At the vdW-DF3-opt1 level, Nb_Ti (site 2 of 2) in SnTi₄PN₂ in P-6m2, no. 187 (1 of 16 replaced) shows a substitution energy of 1.05 eV. At the HSE06 level, P_Te in BiIn₄Te₂ in I4₁/amd, no. 141 (1 of 8 replaced) (remark: doubtful: it includes the strain energy of another functional's geometry) shows a substitution energy of 0.78 eV. At the r2SCAN level, Cd_Hg in GaHg₂CuSe₄ in I-42m, no. 121 (1 of 8 replaced) shows a substitution energy of -0.98 eV. At the r2SCAN level, Mo_Pd in CsCl-type AlPd (1 of 16 replaced) (remark: doubtful) shows a substitution energy of 1.57 eV. At the PET-OMat-S (machine-learned potential) level, Al substituting for Cd (site 5 of 5) in Cd5Zn2S7 in P1 (1 in 10) shows a substitution energy of -0.43 eV. According to HSE06, Ir_Co in CoW in P6₃/mmc, no. 194 (1 of 18 replaced) has a substitution energy of -1.01 eV. At the r2SCAN level, Zn_Co (site 1 of 2) in Co₂YLa in C2, no. 5 (1 of 14 replaced) shows a substitution energy of -0.64 eV. At the LDA level, In_Zn in ZnCu₂Au in P4/mmm, no. 123 (1 of 8 replaced) (remark: doubtful: it includes the strain energy of another functional's geometry) shows a substitution energy of 0.44 eV. At the AM05 level, Sb_As (site 4 of 4) in ordered Ga₀.₂Al₀.₈P₀.₂As₀.₈ in P1, no. 1 (1 of 12 replaced) (remark: doubtful: it includes the strain energy of another functional's geometry) shows a substitution energy of 0.88 eV. At the r2SCAN level, Sb_Sn (site 3 of 4) in ordered Sn₀.₅Ge₀.₅Te in Cm, no. 8 (1 of 12 replaced) shows a substitution energy of 1.05 eV. According to r2SCAN, Fe_Ru in RuPdF₆ in R-3, no. 148 (1 of 4 replaced) (remark: doubtful: the run may have ended in a false, metastable or unconverged electronic or spin state) has a substitution energy of -2.46 eV. According to PBEsol, Br_I (site 2 of 2) in a sheet of Bi₂SSeI₂ (1 of 12 replaced) has a substitution energy of -0.27 eV.